With r²SCAN, harmonic, we obtain for PdPtBe$_{4}$ intermetallic (Pmn2$_{1}$) (element: Be) an RMS displacement of Be along one axis at 298 K (r2SCAN) of 0.086 Å.

With a learned potential, on a structure that the potential relaxed and DFT didn't, we obtain for KNa$_{2}$Au$_{2}$ intermetallic (P4$_{2}$/mnm) an equilibrium volume V$_{0}$ from ML force field relaxation only (no DFT relaxation) of 26.83 A^3/atom, a MLIP formation energy (MLIP-relaxed structure, no DFT relaxation) of -0.072 eV per atom and a MLIP energy above competing phases (MLIP-relaxed structure, no DFT relaxation) of 105 meV per atom.

Calculations on NdAu2Al2 (No. 129) with r2SCAN meta-GGA yield a resistivity ρ at 300 K of 20.8 uOhm cm.

Calculations on Au6Sn5 (C2/c) with r2SCAN meta-GGA yield an rms Fermi velocity of 7.20 10⁵ m/s, a plasma energy along the a direction of 4.33 eV, a Drude plasma frequency for E ∥ b of 4.70 eV and a plasma frequency along the c axis of 4.65 eV.

Calculations on K$_{2}$Mn$_{3}$Fe$_{2}$O$_{10}$ (potassium manganese iron oxide) (C2/m) with r²SCAN+U yield a shear modulus of elasticity of 35 GPa and a Young's modulus (Y) of 91 GPa.

With PBEsol, with the gap widened to HSE06's, we obtain for chalcopyrite BeGeN$_{2}$ (carriers: holes) a high-frequency dielectric constant with the band gap corrected to the HSE06 value of 4.8 and a static permittivity ε$_{s}$ (HSE06-corrected band gap) of 9.0.

Calculations on VNiAs (vanadium nickel arsenide) (Pnma) with r2SCAN meta-GGA yield a density of 7.72 g cm⁻³, a ΔE vs. competing phases of -23 meV per atom, an E$_{coh}$ per atom of 4.55 eV per atom and a D(E$_{F}$) of 0.41 per eV per atom.

Calculations on double perovskite Ba$_{2}$NiMoO$_{6}$ (Fm-3m) with r²SCAN+U yield a highest Γ-point phonon frequency without LO–TO splitting of 778 1/cm, a relative contribution of the strongest band to the total infrared intensity of 39 %, an integrated molar absorption coefficient of the strongest IR line of 4411 km/mol per formula unit and a ΣI_IR/V (all modes) of 86.81 km/mol per Å³.

With r²SCAN+rVV10, we obtain for the (-221) surface plane of ordered SbBr$_{2.5}$Cl$_{0.5}$ (P1) a γ$_{surf}$ of 0.12 J/m2.

Calculations on ZrPdPt$_{2}$ intermetallic (Cmcm) with r2SCAN meta-GGA yield a density of 15.01 g cm⁻³, a ΔE vs. competing phases of -2 meV per atom and a D(E$_{F}$) of 0.28 per eV per atom.

With r2SCAN meta-GGA, we obtain for ScMg$_{7}$N$_{2}$ (scandium magnesium nitride) (P-3m1) (spin-orbit: if heavy) an electrical resistivity of a square nanowire 8 nm wide at room temperature (r2SCAN, with any SOC correction) of 18.4 uOhm cm.

With r2SCAN meta-GGA, we obtain for PdPt3S4 (P42/m) a volume of 17.2 A^3/atom.

With r²SCAN+rVV10, we obtain for the (110) surface plane of SnSb$_{2}$ (tin antimonide) (Cmmm) a work function Φ of 4.33 eV.

Calculations on TaV3B6 (Amm2) with r2SCAN meta-GGA yield a volume of 8.7 A^3/atom.

Calculations on FeAl$_{4}$N$_{5}$ (iron aluminum nitride) (I-4) with r2SCAN meta-GGA yield a volume of 10.7 A^3/atom.

With r2SCAN meta-GGA, we obtain for ZrNb2C3 (I4/mmm) a density of 7.34 g cm⁻³, a ΔE vs. competing phases of 34 meV per atom, an E$_{coh}$ per atom of 7.65 eV per atom and a D(E$_{F}$) of 0.32 per eV per atom.